DFT results

tantalum vanadium boride TaVB₃ (No. 63) by TM (remark: doubtful: it includes the strain energy of another functional's geometry) -> ΔHf -0.85 eV per atom
HgGeSe (No. 31), (110)-oriented surface, 9.9 Å film by DFT (PBEsol) -> specific surface energy 0.27 J/m²
Ir₂O₂F₃ (No. 15), (110)-oriented surface, 8.7 Å film by DFT-LDA (remark: doubtful: it includes the strain energy of another functional's geometry) -> specific surface energy 1.98 J/m²
Pd₂CuSn intermetallic (No. 123), neutral tin-site vacancy (V_Sn), 32-atom cell, from the pure elements by HSE06 hybrid DFT (remark: doubtful: it includes the strain energy of another functional's geometry) -> formation enthalpy 1.74 eV
Ti₂CrCo intermetallic (No. 225), (110)-oriented surface, 8.4 Å film by r2SCAN meta-GGA (remark: doubtful) -> density of electronic states g(E) within roughly 0.2 eV on either side of the Fermi level 0.839 states/eV per atom, spin polarisation in the vicinity of the Fermi level -25.71 %, maximum local spin moment 3.501 μB
ordered In₀.₄Ga₀.₆P₀.₈As₀.₂ (No. 44) by r²SCAN+D4 (remark: doubtful: it includes the strain energy of another functional's geometry) -> ΔHf -0.43 eV per atom
ordered Ga₁.₅Al₀.₅NAs (No. 6), neutral arsenic-on-nitrogen antisite defect (As_N) (next to 1 Al and 3 Ga), 32-atom cell by r²SCAN+D3(BJ)-ATM -> density of electronic states g(E) within roughly 0.4 eV on either side of the Fermi level 0.075 states/eV per atom
hafnium nickel silicide Hf₃Ni₂Si₄ (No. 12) by SevenNet-l3i5 (machine-learned potential) -> ΔHf -0.80 eV per atom
CdGeO₃ (cadmium metagermanate) (No. 167) by DFT (PBEsol) -> ΔHf -1.46 eV per atom
hafnium titanium palladium arsenide Hf₂TiPd₄As₄ (No. 1), neutral hafnium-on-arsenic antisite defect (Hf_As) (next to 2 Hf, 4 Pd and 2 Ti), 33-atom cell, from the pure elements by DFT (PBEsol) -> formation enthalpy 0.83 eV
W3MoS6Te2 (P-6m2), neutral S vacancy (site 3 of 3), 36-atom cell, from the pure elements by PET-MAD-S 1.6 (machine-learned potential) (remark: doubtful: it includes the strain energy of another functional's geometry) -> formation enthalpy 2.96 eV
Ba₂PoMnO₆ (No. 225), (110)-oriented surface, 5.8 Å film by HSE06 hybrid DFT (remark: not the ground state) -> maximum local spin moment 2.556 μB